IrSSn (P2₁/c) | HSE06 | mean bond length at the S site for 4-fold coordination: 2.421 Å